r2SCAN+U predicts that Zn2VO4 (Imma, #74) has an E above hull of 20 meV atom⁻¹ and a theoretical density of 5.52 g/cc. Experiment gives Zn2VO4 (Fd-3m) a density of 5200 kg/m³, or 5.2 g/cm³.
DFT-r2SCAN gives Co2Ni4Zn (C2/m) a maximum ρλ over the transport axes of 10.4 ×10⁻¹⁶ Ω m² and a degree of transport spin polarisation of 75 %.
DFT-r2SCAN gives Rh5ZnAl4 (P4/mmm, #123) a Bader volume averaged over Rh sites of 20.3 Å³, a Bader volume averaged over Zn sites of 10.6 Å³ and a Bader volume averaged over Al sites of 4.9 Å³.
DFT-r2SCAN predicts that Mg5Pt (P-62m) has a C11 of 87.2 GPa, a C12 of 55.5 GPa, a C13 of 39.5 GPa, a C33 of 135 GPa and a C44 of 34.2 GPa.
r2SCAN+rVV10 shifted to the HSE06 gap gives C10H10BrNO3S (P-1) a real part of the refractive index at 589 nm with the electric field 28° off the a axis of 1.59, a refractive index at 589 nm in a direction 16° from the b axis of 1.92 and a refractive index n for 589 nm light polarised at 18° to the c axis of 1.98.
DFT-r2SCAN gives strontium-intercalated graphite (SrC6) an enthalpy of formation of -0.1 eV per atom.
r2SCAN+U gives CaMnTi2O6 (P42mc) an effective mass of electrons of 1.00 m0.
DFT-r2SCAN gives Pt12Cu3Ga (P4/mmm, #123) a Bader volume averaged over Pt sites of 16.1 Å³, a Bader volume averaged over Cu sites of 9.9 Å³ and a Bader volume averaged over Ga sites of 10.0 Å³.